Calculated properties

LDA+SOC gives AlB2-type NbB2 (P6/mmm) an electronic DOS in a window of about ±0.2 eV centered on the Fermi energy of 0.345 states/eV per atom and an average electron speed at the Fermi level of 8.109 10⁵ m/s. rev-vdW-DF2 predicts that CdSiF6 (P4/mmm, tetragonal) has an electronic DOS in a window of about ±0.2 eV centered on the Fermi energy of 0.085 states/eV per atom.